Calculated properties

- AlN (aluminum nitride), substitutional Hf impurity at the Al site complexed with a substitutional Ti impurity at the Al site (HfAl–TiAl), charge +1, spin 1/2, about Cs symmetry: HSE06 hybrid DFT net unpaired spin on all aluminum atoms combined 0.05 electrons, net unpaired spin on all hafnium atoms combined 0.03 electrons, net unpaired spin on all nitrogen atoms combined 0.10 electrons, net unpaired spin on all titanium atoms combined 0.82 electrons
- layered hexagonal (held flat) AlN with Zr on 6.25% of the cation sites and compensating vacancies on 2.08% of the cation sites, clamped to the wurtzite phase's (0001) plane at -1% biaxial strain, one quasi-random Al44Zr3N48 cell: DFT (PBEsol) (remark: not checked against measurements) total energy relative to the wurtzite-structure film 358.6 meV per formula unit
- low-cristobalite SiO<sub>2</sub>(101) carrying 4.9 single silanol (≡Si–OH) sites per nm², etch step (*CH2)SiF(CH3)2 + HF(g) + NH3(g) → *CH3 + NH3(g) + SiF2(CH3)2(g) (HF breaking the last Si-C back bond, with NH3 as the proton's relay), 1.63 nm² cell: HSE06-D3(BJ)//r2SCAN+rVV10 (remark: not checked against measurements) ΣE(isolated products) − ΣE(isolated reactants) -1.00 eV, relative energy of the adsorbed product state (separated reactants = 0) -2.11 eV, desorption energy E<sub>des</sub> of both gas-phase products 1.11 eV
- gas-phase dissociative ionization e⁻ + AsMe2(OtBu) → AsMe2 + OtBu⁺ (rearranged) + 2 e⁻: PBE0-D3(BJ)//ωB97X-D3(BJ) (remark: not checked against measurements) thermochemical threshold E<sub>th</sub>(0 K) 8.87 eV
- amorphous Ga-Zn-O with Ga:Zn = 1:5, Ga atom (bonded to 4 O; 3.70 Å from the defect) at interstitial H (charge -1; as H on metal; nearest metals Zn at 1.6 Å, Zn at 1.7 Å, Zn at 2.5 Å, Zn at 3.0 Å and Ga at 3.0 Å): r2SCAN meta-GGA (remark: not checked against measurements; a learned potential made the glass; usually not the lowest form at this charge; includes a lasting rearrangement of the glass; without the cell's charged background, about 0.2 eV higher per unit of positive charge; with the core hole its sign may differ) initial-state Ga 1s binding energy relative to the average for gallium in the defect-free film -0.13 eV, defect-induced initial-state shift in the Ga 1s binding energy of the same atom 0.09 eV
- bare (010) face of beta-Ga<sub>2</sub>O<sub>3</sub>, surface Ga atom (bonded to 4 O; 0.1 Å below the adsorbate-free surface's top heavy atom; one of 2 alike) beside reacted SiHMe3 (split into C3H9Si (on O) and H (on Ga)), coverage 0.73 per nm²: r2SCAN ΔSCF on r2SCAN+rVV10 geometries (remark: its lab check passed, but had no case like this; the surface is metastable, as it has a lower form; other products may be lower) XPS chemical shift of Ga 2p3/2 from the substrate component 0.07 eV, initial-state term of ΔE<sub>B</sub>(Ga 2p3/2) relative to the substrate line 0.02 eV, ΔBE_final(Ga 2p3/2) vs. substrate peak 0.05 eV
- MoSi<sub>2</sub> (molybdenum silicide) (space group I4/mmm, tetragonal), F diffusing interstitially, at the highest saddle for diffusion in three dimensions, F next to 2 Si and 2 Mo: r2SCAN meta-GGA F Bader charge -0.97 e, F Bader volume 8.0 Å3
- C-type Y<sub>2</sub>O<sub>3</sub>, substitutional Bi impurity at the Y site (BiY), on the Y site with 6 O neighbours at a mean 2.28 Å, net spin 1 μB at charge -1 and 0 μB at charge -2, in a metastable form at charge -2: HISS (remark: one charge is never the lowest (negative U); the host also self-traps holes; such values missed their lab check) E<sub>em</sub> for hole capture at q = -2 (vertical, if radiative) 3.89 eV
- clean Mo(110), surface Mo atom (bonded to H and 10 Mo, and to Si of the adsorbate; level with the adsorbate-free surface's top heavy atom; one of 2 alike) beside intact adsorbed SiH2(NEt2)2, coverage 0.65 per nm²: RPBE ΔSCF on r2SCAN+rVV10 geometries (remark: its lab check passed, but had no case like this; at best metastable, as a reacted form is lower) Mo 3d5/2 BE (vs. E<sub>F</sub>, one-point calibration to experiment) 227.56 eV, XPS chemical shift of Mo 3d5/2 from the substrate component -0.34 eV
- cubic diamond (C), substitutional N dopant complexed with a substitutional N dopant (NC–NC), charge +1, spin 1/2, about D3d symmetry, nucleus: C with 1 N at 1.48 Å and 3 C at 1.53 to 1.55 Å, 1.48 Å from the atom with the most spin, mean of 6 alike: r2SCAN on HSE06 geometries local spin population from Voronoi analysis -0.006 electrons
- a shorted capacitor of polar (Pca21) ZrO2 (001) between Mo(110) electrodes, 8 cation planes thick, bcc Mo strained to fit the film, abrupt single-domain model, polarization counted from cubic fluorite, with 1/2 O added and 1/2 H added for each outermost cation at its top interface, polarized away from the top interface: r2SCAN+rVV10 (remark: not checked against measurements) P<sub>z</sub>(film center)/P<sub>z</sub>(bulk) 102 %
- individual Ge atom on the (110) surface of Al: r2SCAN+rVV10 (remark: this method missed its lab check on barriers; the search for paths was incomplete; a saddle lies slightly off the traced path) lowest hopping diffusion barrier 0.745 eV, activation energy for surface diffusion by hopping, second-lowest-barrier direction 0.914 eV, E<sub>a</sub> for exchange with a surface atom 0.938 eV